Computed values

tantalum vanadium manganese silicide Ta3V6MnSi2 (space group P3m1) | r2SCAN meta-GGA | net spin moment 0.00 μB per atom
Au5Ge3F (space group P21/m) | r2SCAN meta-GGA | net spin moment 0.00 μB per atom
zirconium chromium silicide Zr2Cr3Si5 (space group Fmmm) | r2SCAN meta-GGA | net spin moment 0.36 μB per atom
Ba2HF3 (space group Pn-3m) | r2SCAN meta-GGA | net spin moment 0.00 μB per atom
scandium vanadium cobalt antimonide Sc2V5Co6Sb7 (space group I-4m2) | DFT (PBEsol) (remark: the magnetic order is undecided) | net spin moment 0.18 μB per atom
Cd3CoFeCr7S16 (space group P63mc) | r2SCAN meta-GGA | net spin moment 0.00 μB per atom
zirconium tin germanide ZrSnGe (space group Cmcm) | r2SCAN meta-GGA | net spin moment 0.00 μB per atom
CrSI (space group Pmmn) | r2SCAN+rVV10 (remark: the magnetic order is undecided) | net spin moment 1.00 μB per atom
Na4Li7Cu3SnTe9 (space group C2221) | HSEsol | net spin moment 0.00 μB per atom
iron scandium oxide Fe3ScO6 (space group P21) | r2SCAN+U | net spin moment 0.00 μB per atom
Co-Ga-Al compound Co3Ga2Al2 (space group R-3m) | r2SCAN meta-GGA | net spin moment 0.00 μB per atom
Nd-Hf-Al compound NdHfAl2 (space group R-3m) | r2SCAN meta-GGA (remark: 4f moments left out) | net spin moment 0.02 μB per atom